Compound, Symmetry, System, Method, Remark, Result
titanium tungsten molybdenum oxide (TiWMoO₈), "P2₁, No. 4", -, r2SCAN+rVV10, -, density 6.00 g/cm³; energy above competing phases 21 meV/atom
intermetallic MnIn(110) slab, "P4/mmm, No. 123", -, r2SCAN, -, surface energy 0.9 J/m²
tantalum telluride (TaTe), "P6̄m2, No. 187", -, r2SCAN, -, formation energy 0.2 eV per atom
intermetallic Ba₂In₅Sn₁₂, "Fd3̄m, No. 227", -, r2SCAN, -, density 5.43 g/cm³; energy above competing phases 58 meV/atom; cohesive energy 3.07 eV/atom; states at Fermi level 0.53 per eV per atom
CsSi₈H, "P2₁/m, No. 11", -, r2SCAN, -, formation energy 0.0 eV per atom
TlMn2InTe4, Ima2, -, r2SCAN+rVV10, -, density 5.47 g/cm³; energy above competing phases 80 meV/atom; cohesive energy 3.18 eV/atom
BaCo2Al9, P6/mmm, -, r2SCAN, -, bulk modulus 90 GPa
intermetallic MgNiSn, "F4̄3m, No. 216", -, r2SCAN, -, width of the hyperbolic range of photon energy 0.00 eV; chroma C* 13; lightness L* 77; redness a* 4; yellowness b* 12; least plasma energy over polarisations 7.09 eV
strontium cadmium antimonide (Sr₂CdSb₂), "Cmc2₁, No. 36", (130) surface plane, r2SCAN+rVV10, -, surface energy 0.7 J/m²
ordered SrZr₀.₅Ti₀.₅B₂O₆, "R3̄, No. 148", -, r2SCAN, -, formation energy -3.1 eV per atom
germanium antimonide, "C2/m, No. 12", -, r2SCAN+rVV10, -, shear modulus 23 GPa; Young's modulus 55 GPa
baria, "P6₃/mmc, No. 194", -, r2SCAN, -, volume 25 Å³ per atom
disodium tetrachloromercurate, "Pbam, No. 55", no spin, r2SCAN+rVV10, -, density 3.94 g/cm³; cohesive energy 2.75 eV/atom
NbSiO₄, "I4₁/amd, No. 141", -, HSE06, -, theoretical least direct gap 2.58 eV; theoretical band gap with spin-orbit coupling 2.21 eV; density 4.83 g/cm³; energy above competing phases 101 meV/atom
CdPtTe2Cl2, P-3m1, -, r2SCAN+rVV10, -, "electron mass in the lightest direction 0.42 mₑ; electron mass in the heaviest direction 10.24 mₑ; density-of-states mass of the electrons 4.23 mₑ; electrons' distance to the next band at their edge 0.91 eV; electrons' least distance to the next band, among the states near their edge 0.47 eV; distance from the electrons' edge to the other spin's 0.00 eV"
DyTaN₂Se, "P3m1, No. 156", -, "r2SCAN with independent particles and G0W0's gap, at 589 nm", 4f levels left out, "birefringence at 589 nm, if that lies below the direct gap 0.134; refractive index at 589 nm, if that lies below the direct gap 3.26"
silver zinc indium sulfide (Ag₂ZnIn₂S₅), "Cm, No. 8", -, r2SCAN, -, density 4.75 g/cm³; energy above competing phases 21 meV/atom; cohesive energy 3.31 eV/atom
HfNbONS₂, "P2₁, No. 4", -, r2SCAN+rVV10, -, density 6.88 g/cm³; energy above competing phases 66 meV/atom; cohesive energy 6.48 eV/atom
Ni₈Mn₄OS₁₁, "P6₃mc, No. 186", -, r2SCAN, -, net magnetic moment 0.0 μB per atom
lithium ruthenium oxide (Li₃Ru₄O₈), "R3m, No. 160", -, r2SCAN, -, largest atomic moment 0.96 μB; magnetisation 0.40 T; size of the spin polarisation at Fermi level 100 %; lead of parallel spins over the best other order 6.7 meV per magnetic atom
Cd2Se3S, Pc, (201) surface, r2SCAN+rVV10, -, surface energy 0.6 J/m²
lithium cadmium tin antimonide (Li₆Cd₅SnSb₄), "I4̄, No. 82", -, HSE06, -, theoretical band gap 0.9 eV
titanium tungsten nitride (Ti₃WN₄), "Pm3̄m, No. 221", -, r2SCAN, -, bulk modulus 322 GPa
KAl₂GeAs, "Pnma, No. 62", -, r2SCAN+rVV10, -, shear modulus 32 GPa; Young's modulus 80 GPa
Tm3O4F, C2/m, -, r2SCAN, -, formation energy -4.0 eV per atom
calcium bismuth tantalum oxide (Ca₂BiTaO₆), "P2₁, No. 4", -, r2SCAN, -, formation energy -2.8 eV per atom
scandium zirconium niobium nitride (ScZr₄NbN₆), "C2/m, No. 12", -, PBEsol, -, formation energy -1.9 eV per atom
Li2NiGa3, P-3m1, -, r2SCAN, -, density 5.96 g/cm³; energy above competing phases 100 meV/atom; cohesive energy 3.01 eV/atom; states at Fermi level 0.33 per eV per atom
DyInI₃Cl, "P2₁/c, No. 14", -, r2SCAN+rVV10, -, volume 39 Å³ per atom
ZnInAl₂As₃Se, "Pm, No. 6", temperature: 300, "Boltzmann equation in PET-MAD, on a structure that the potential relaxed and DFT didn't", -, share of the lattice thermal conductivity that is tunnelling between modes at 300 K by the Boltzmann equation in a learned potential 0.55 %; share of the heat-carrying phonons' scattering that is by four-phonon collisions at 300 K by the Boltzmann equation in a learned potential 8.0 %; free path beyond which half of the heat is carried at 300 K by the Boltzmann equation in a learned potential 175.3 nm; lattice thermal conductivity along a at 300 K by the Boltzmann equation in a learned potential 10.56 W/(m K); lattice thermal conductivity along b at 300 K by the Boltzmann equation in a learned potential 11.14 W/(m K); lattice thermal conductivity along c at 300 K by the Boltzmann equation in a learned potential 10.32 W/(m K)
ZnNi4O5, R-3m, -, r2SCAN+U, -, theoretical least direct gap 3.01 eV
ordered K₂Te₁.₅S₁.₅(112̄) slab, "P1, No. 1", -, r2SCAN+rVV10, -, surface energy 0.3 J/m²